GGA-PBEsol predicts that Mg4PbP2Bi2 in P4/mmm, #123 has a formation energy per atom of -0.16 eV atom⁻¹.
HSE06 hybrid DFT predicts that Ni2Ru4Lu5La in I4/mmm, #139 has a formation energy per atom of -0.48 eV atom⁻¹.
HSE06 hybrid DFT gives Ta2Mg2O7 in C2/m, #12 (remark: doubtful: it includes the strain energy of another functional's geometry) a formation energy per atom of -2.92 eV atom⁻¹.
MACE-MPA-0 (machine-learned potential) gives In4NP2Sb in P3m1, #156 (P3m1 atomic arrangement with 30% mixed pairs) a formation energy per atom of 0.03 eV atom⁻¹.
GAM gives Hf2Mn3Co in R-3m (remark: doubtful: it includes the strain energy of another functional's geometry) a formation energy per atom of 0.02 eV atom⁻¹.
WC gives InGa2BAs4 in P-4m2 (remark: doubtful: it includes the strain energy of another functional's geometry) a formation energy per atom of -0.04 eV atom⁻¹.
r²SCAN+D3(BJ) gives Pt2Sn2TaTe10 in C2/m, #12 a formation energy per atom of -0.25 eV atom⁻¹.
r²SCAN-L predicts that V2Pb in I4/mmm has a formation energy per atom of 0.28 eV atom⁻¹.
LAK predicts that In3Rh4Ti in I4/mmm, #139 (remark: doubtful: it includes the strain energy of another functional's geometry) has a formation energy per atom of -0.60 eV atom⁻¹.
MACE-MPA-0 (machine-learned potential) predicts that ordered Cd0.25Zn0.75Se0.75Te0.25 in R3m, #160 has a formation energy per atom of -0.63 eV atom⁻¹.
HSE06 hybrid DFT predicts that RbAgF6 in R-3m has a formation energy per atom of -1.26 eV atom⁻¹.
SevenNet-0 (machine-learned potential) gives AlFe5Ti6 in Immm, #71 a formation energy per atom of -0.48 eV atom⁻¹.
HSE06 hybrid DFT gives ordered Ti0.5Zr0.5Al2 in F-43m, #216 (remark: doubtful: it includes the strain energy of another functional's geometry) a formation energy per atom of -0.49 eV atom⁻¹.
HSE06 hybrid DFT gives Cd3Hg3S2Se4 in P3m1 a formation energy per atom of -0.51 eV atom⁻¹.
PET-OMat-S (machine-learned potential) gives Fe3Co4Ni5 in Pmm2 a formation energy per atom of -0.05 eV atom⁻¹.
GGA-PBEsol gives Hf3Sc5O8 in R-3m, #166 a formation energy per atom of -2.72 eV atom⁻¹.